Simulation summary

1. trigonal Zr2TiN3 in No. 164, -1.5% biaxial strain in the (0001) plane: RPBE DOS within ~0.2 eV of EF 0.336 states/eV per atom
2. NbZrSi2O8 in Amm2, at 1.5 GPa: r2SCAN (remark: doubtful) DOS within ~0.4 eV of EF 0.323 states/eV per atom
3. rhombohedral Fe2Co3Ni3 in No. 166: PBEsol magnetization M 1.54 μ_B/atom
4. trigonal ordered Sn0.25Ge0.75 in No. 156, -1.2% uniaxial strain along [0001]: PBEsol volume 25.5 Å^3/atom
5. cubic ordered Ta3Ge0.5Si0.5 in No. 200, +2% biaxial strain in the (001) plane: r2SCAN volume 17.3 Å^3/atom
6. orthorhombic MgZnSn4O10 in No. 38, +1% biaxial strain in the (001) plane: PBEsol (remark: doubtful) reciprocal of the direction-averaged inverse hole effective mass 1.619 m_e
7. In2Al5Sb7 in I-4m2: SCAN theoretical Eg 1.08 eV
8. orthorhombic W2MoO9 in No. 65: PBE (remark: doubtful: the gap is so narrow that the bands may be inverted) reciprocal of the direction-averaged inverse hole effective mass 1.926 m_e